Computed values

| Compound | Space group | Case | Method | Remark | Quadrupole coupling eQVzz/h of ²⁷Al [MHz] | Net spin on the atom (in its Voronoi cell) [electrons] |
|---|---|---|---|---|---|---|
| alpha-Al2O3 | - | substitutional Cl impurity at the O site paired with an Al vacancy defect, charge +1, spin 1/2, about C1 symmetry, nucleus: Al with 6 O at 1.82 to 2.01 Å, 1.88 Å from the atom with the most spin | PBEsol on HSE06 geometries | the ground state is unsure | -2.33 | 0.000 |
| wurtzite AlN | P63mc | Al on N's site, charge +1, spin 3/2, about C3v symmetry, nucleus: Al with 4 Al at 2.37 to 2.39 Å, part of the defect and with the most spin | DD-PBE0 on HSE06 geometries | - | -3.98 | 1.173 |